Crystal & Symmetry & Case & Functional & Result \\
\hline
Ba2YAlO5 & P21/c & (10-1) surface, ending in half a plane of Ba over Ba, O, O, YO2, Al2O2, YO2, O, O, Ba and 2 Ba, from the bulk band edges & r2SCAN & IP 3.36 eV \\
MnP-type iridium monosilicide (011) & - & Si-terminated, with Ir beneath & r2SCAN & outward relaxation of surface Si atoms relative to the slab center -0.30 angstrom \\